According to DFT-r2SCAN, elpasolite Cs₂LiTmCl₆ has a ρ_calc of 3.83 g/cc and an energy above the convex hull of competing phases of -19 meV atom⁻¹.

At the DFT-r2SCAN level, Ba3 O5 Rh1 (No. 71) shows a ρ_calc of 6.62 g/cc, an energy above the convex hull of competing phases of 24 meV atom⁻¹, an E_coh per atom of 5.14 eV per atom and a density of states at the Fermi level of 0.26 per eV per atom.

At the r2SCAN+rVV10 level, Ag6 Cl12 Os1 (No. 148) shows a ρ_calc of 4.84 g/cc, an energy above the convex hull of competing phases of 16 meV atom⁻¹, an E_coh per atom of 2.95 eV per atom and a density of states at the Fermi level of 0.24 per eV per atom.

According to DFT-r2SCAN, defect chalcopyrite mercury gallium selenide has a ρ_calc of 5.95 g/cc, an energy above the convex hull of competing phases of -31 meV atom⁻¹ and an E_coh per atom of 2.93 eV per atom. In the lab, HgGa2Se4 (I-4) shows a density of 6.1 g/cm³ (tetragonal).

At the r2SCAN+rVV10 level, Ge3 Li1 Sb1 Te5 (No. 160) shows a ρ_calc of 5.98 g/cc, an energy above the convex hull of competing phases of 33 meV atom⁻¹ and an E_coh per atom of 3.13 eV per atom.

According to r2SCAN+rVV10, Ca4SiAs (I4mm) has a ρ_calc of 2.67 g/cc, an energy above the convex hull of competing phases of 102 meV atom⁻¹, an E_coh per atom of 3.56 eV per atom and a density of states at the Fermi level of 0.16 per eV per atom.

According to r2SCAN+rVV10, Pb3CdSe4 (R-3m) has a ρ_calc of 7.98 g/cc, an energy above the convex hull of competing phases of 25 meV atom⁻¹ and an E_coh per atom of 3.32 eV per atom.

At the DFT-r2SCAN level, wurtzite lithium bromide (No. 186) shows a ρ_calc of 2.88 g/cc, an energy above the convex hull of competing phases of -922 meV atom⁻¹ and an E_coh per atom of 3.20 eV per atom. In experiments on LiBr (Fm-3m), the density is 3.47 g/cm³ (single crystal, 298 K) and the cohesive energy is 622.48 kJ/mol (standard enthalpy of atomisation at 298 K).

At the r2SCAN+rVV10 level, ScTe (Fm-3m) shows a ρ_calc of 5.68 g/cc, an energy above the convex hull of competing phases of 77 meV atom⁻¹, an E_coh per atom of 4.62 eV per atom and a density of states at the Fermi level of 0.73 per eV per atom. In the lab, ScTe (hexagonal, P63/mmc) shows a density of 5.65 g/cm³ (298 K).

At the DFT-r2SCAN level, lead diselenide (No. 227) shows a ρ_calc of 6.78 g/cc, an energy above the convex hull of competing phases of 344 meV atom⁻¹ and an E_coh per atom of 2.73 eV per atom.

According to r2SCAN+rVV10, Sc3Ni2 (R-3) has a ρ_calc of 4.70 g/cc, an energy above the convex hull of competing phases of 40 meV atom⁻¹, an E_coh per atom of 4.83 eV per atom and a density of states at the Fermi level of 1.21 per eV per atom.

At the r2SCAN+rVV10 level, Ir1 Na2 Sr6 (No. 225) shows a ρ_calc of 3.03 g/cc, an energy above the convex hull of competing phases of 10 meV atom⁻¹, an E_coh per atom of 2.48 eV per atom and a density of states at the Fermi level of 0.54 per eV per atom.

At the r2SCAN+rVV10 level, Hg1 K1 Sb1 (No. 194) shows a ρ_calc of 5.99 g/cc, an energy above the convex hull of competing phases of -53 meV atom⁻¹, an E_coh per atom of 1.93 eV per atom and a density of states at the Fermi level of 0.03 per eV per atom.

At the DFT-r2SCAN level, Mo1 W1 (No. 227) shows a ρ_calc of 14.72 g/cc, an energy above the convex hull of competing phases of 7 meV atom⁻¹, an E_coh per atom of 6.80 eV per atom and a density of states at the Fermi level of 0.51 per eV per atom.

According to DFT-r2SCAN, Nb2 Se1 Te2 (No. 12) has a ρ_calc of 7.30 g/cc, an energy above the convex hull of competing phases of 30 meV atom⁻¹, an E_coh per atom of 4.68 eV per atom and a density of states at the Fermi level of 0.32 per eV per atom.

According to DFT-r2SCAN, Ca1 Cu1 (No. 11) has a ρ_calc of 3.65 g/cc, an energy above the convex hull of competing phases of -10 meV atom⁻¹, an E_coh per atom of 3.10 eV per atom and a density of states at the Fermi level of 0.48 per eV per atom. In experiments on it, the density is 3.53 g/cm³ (β, X-ray diffraction).

According to DFT-r2SCAN, PtS (P42/mmc) has a ρ_calc of 10.10 g/cc, an energy above the convex hull of competing phases of -124 meV atom⁻¹ and an E_coh per atom of 4.86 eV per atom. In the lab, it shows a density of 10.1 g/cm³ and a cohesive energy of 921 kJ/mol (heats of formation).

At the r2SCAN+rVV10 level, As3 In5 S3 (No. 8) shows a ρ_calc of 4.92 g/cc, an energy above the convex hull of competing phases of 38 meV atom⁻¹ and an E_coh per atom of 3.39 eV per atom.

At the DFT-r2SCAN level, Ga1 O3 Sn1 (No. 162) shows a ρ_calc of 5.32 g/cc, an energy above the convex hull of competing phases of 145 meV atom⁻¹ and an E_coh per atom of 4.62 eV per atom.

At the DFT-r2SCAN level, alpha-sodium metavanadate shows a ρ_calc of 2.92 g/cc, an energy above the convex hull of competing phases of -45 meV atom⁻¹ and an E_coh per atom of 5.36 eV per atom. When NaVO3 (C2/c) is measured, the density is 2.91 g/cm³ (α, monoclinic, single crystal, calculated from measured cell, X-ray density).

According to DFT-r2SCAN, B2 Ir5 Mg2 Ni1 (No. 127) has a ρ_calc of 14.33 g/cc, an energy above the convex hull of competing phases of -22 meV atom⁻¹, an E_coh per atom of 6.04 eV per atom and a density of states at the Fermi level of 0.37 per eV per atom.

According to vdW-DF3-opt2, ZnAl5 (P4/mmm) has a ρ_calc of 3.43 g/cc, an energy above the convex hull of competing phases of 5 meV atom⁻¹ and a density of states at the Fermi level of 0.38 per eV per atom.

According to DFT-r2SCAN, NbVB3 (Cmcm) has a ρ_calc of 6.38 g/cc, an energy above the convex hull of competing phases of 11 meV atom⁻¹, an E_coh per atom of 6.76 eV per atom and a density of states at the Fermi level of 0.36 per eV per atom.

According to r2SCAN+U, CuNi2SeO6 (P1) has a ρ_calc of 6.01 g/cc and an energy above the convex hull of competing phases of 90 meV atom⁻¹.